r²SCAN on HSE06 geometries gives a Zn interstitial (Zn_{i}) in Si-I (charge +1, spin 1/2, about Td symmetry, nucleus: Si with 4 Si at 2.36 Å, 7.08 Å from the atom with the most spin, mean of 4 alike) (remark: probably depends on the cell's size; the isotropic part lacks core polarization) an isotropic ²⁹Si hyperfine coupling a of -2.42 MHz and an axial ²⁹Si hyperfine coupling b (A∥ = a + 2b) of 0.01 MHz.